orthorhombic Cs1 Cu1 F6 Mg1 (Imma) by r2SCAN meta-GGA => electron DOS effective mass 12 mₑ, effective conduction band density of states (300 K) 1e+21 cm⁻³, energy separation to the next conduction band of the same spin 0.38 eV, hole eff. mass 13 mₑ, hole DOS mass m$_{dh}$ 18 mₑ, effective DOS N$_v$ (T = 300 K) 1.9e+21 cm⁻³
Cs2SrHgF6 (Fm-3m) by r2SCAN meta-GGA => electron DOS effective mass 0.69 mₑ, effective conduction band density of states (300 K) 1.4e+19 cm⁻³, energy separation between the two lowest conduction bands 3.38 eV, hole eff. mass 1.9 mₑ, hole DOS mass m$_{dh}$ 14 mₑ, effective DOS N$_v$ (T = 300 K) 1.3e+21 cm⁻³
MFM-300(In) (C$_{16}$H$_8$In$_2$O$_{10}$) by r2SCAN+rVV10 => electron DOS effective mass 10 mₑ, effective conduction band density of states (300 K) 8.4e+20 cm⁻³, energy separation between the two lowest conduction bands 0.00 eV, hole DOS mass m$_{dh}$ 16 mₑ, effective DOS N$_v$ (T = 300 K) 1.7e+21 cm⁻³, E(VB) − E(VB−1) 0.00 eV
AgBS2 (I-42d) by r2SCAN meta-GGA => electron DOS effective mass 0.38 mₑ, effective conduction band density of states (300 K) 5.9e+18 cm⁻³, energy separation between the two lowest conduction bands 0.79 eV, hole eff. mass 1.0 mₑ, hole DOS mass m$_{dh}$ 3.2 mₑ, effective DOS N$_v$ (T = 300 K) 1.5e+20 cm⁻³